Within DFT (PBEsol), monoclinic ordered Sn0.25Ge0.25Si0.5O2 [Pm, monoclinic] is found to have a bulk elastic modulus of 246 GPa.